DFT results

[SCAN] tetragonal Y3Ca in P4/mmm: formation energy = 0.08 eV per atom
[HSE] In3AlSbN3 in Pmm2 (remark: doubtful): density of states within about 0.2 eV of the Fermi level = 0.097 states/eV per atom
[PBE0] Hg3ZnSeSTe2 in Amm2: energy of mixing from Hg3ZnSe2Te2 and Hg3ZnS2Te2 in the Amm2 structure = -3.121 meV/atom
[r²SCAN] monoclinic AgScS2 in C2: formation energy = -1.46 eV per atom
[r2SCAN+D3(BJ)] monoclinic SnZn2Mg2GeO8 in C2/m: mean electronic relative permittivity = 3.640, long-wavelength refractive index (mean over directions) = 1.908
[HSE] trigonal Na6OS2 in P-3m1: computed smallest direct gap = 2.977 eV, hole mass (harmonic mean over directions) = 0.873 m_e, shear modulus (Hill average) = 23.04 GPa, Young's modulus (Hill average) = 56.69 GPa, elastic constant C11 = 62.38 GPa, elastic constant C12 = 16.05 GPa
[BEEF-vdW] tetragonal ZnSiN2 in I-42d: lowest optical phonon at the zone centre (negative if imaginary) = 178.2 cm⁻¹
[GGA-PBEsol] Ba2IrCu in R3m, at 1 GPa: volume = 31.9 Å³ per atom
[PET-OMat-S (machine-learned potential)] Ti3Ga2 in R-3m (remark: without LO-TO splitting): highest zone-center phonon = 262 cm⁻¹
[GGA-PBEsol] triclinic InScCs2I4Br2 in P-1 (remark: doubtful): hole mass (harmonic mean over directions) = 0.600 m_e
[HSE] LaZr3N4 in Cmmm (remark: doubtful: it includes the strain energy of another functional's geometry): formation energy = -1.64 eV per atom
[EAM (force field)] orthorhombic CoPtMo2 in Pmm2: lowest optical phonon at the zone centre (negative if imaginary) = 57.49 cm⁻¹
[WC] tetragonal RuCrZrV in P4mm, at the lattice parameters of TaZrCrRu: magnetic moment = 0.17 μB per atom
[r²SCAN] Pb6S5 in C2/m, +2% biaxial strain in the (001) plane: volume = 28.2 Å³ per atom
[GGA-PBEsol] tetragonal InAgCa2Te4 in I-42m: lowest optical phonon at the zone centre (negative if imaginary) = 25.72 cm⁻¹
[r²SCAN] orthorhombic Al3GaInN5 in Imm2: electron effective mass = 0.26 electron masses
[r²SCAN] orthorhombic AuTaTi2 in Ama2, at the lattice parameters of Ti2VAu: electron-phonon coupling constant λ = 0.369, electrons' mean free path at 300 K = 4.850 nm
[r²SCAN] orthorhombic BiCu2Hg in Pmmn: density = 11.29 g/cm³, mean distance to the nearest neighbour = 2.621 Å, lattice constant a = 4.277 Å, lattice constant b = 5.106 Å, lattice constant c = 7.228 Å, mean distance from the Hg site to its 6 nearest neighbours = 2.727 Å
[GGA-PBEsol] Ba3HfTi2O9 in P-3m1: shear modulus (Hill average) = 111.1 GPa, Young's modulus (Hill average) = 275.2 GPa, elastic constant C11 = 324.5 GPa, elastic constant C12 = 102.1 GPa, elastic constant C13 = 100.6 GPa, elastic constant C33 = 322.5 GPa
[GGA-PBEsol] monoclinic SnCdSr4P2As2 in Pm: formation energy = -0.83 eV per atom
[r²SCAN] hexagonal Al3NiNb2 in P6_3/mmc: formation energy = -0.58 eV per atom
[LDA+U] tetragonal CuYOSe in P4/nmm: volume = 15.5 Å³ per atom
[MACE-MPA-0 (machine-learned potential)] tetragonal RhReZr2 in P4/mmm: shear modulus (Hill average) = 74.86 GPa, Young's modulus (Hill average) = 198.9 GPa, elastic constant C11 = 359.8 GPa, elastic constant C12 = 120.9 GPa, elastic constant C13 = 115.0 GPa, elastic constant C33 = 322.8 GPa
[PET-OMat-S (machine-learned potential)] hexagonal GaZn2Cu in P6_3/mmc: lowest optical phonon at the zone centre (negative if imaginary) = 38.93 cm⁻¹